Computed values

[HISS] tetragonal CoYSi (P4/nmm) (remark: doubtful: it relaxed to a cell whose proportions differ from the given one's by over 8%): volume = 18.6 Å³ per atom
[SCAN] orthorhombic InRuMg (Pmmm): volume = 20.0 Å³ per atom
[BEEF-vdW] monoclinic Th2HfO3I6 (Cm): volume = 29.4 Å³ per atom
[PBEsol] Ti2Pd2GeSi (R3m): volume = 16.7 Å³ per atom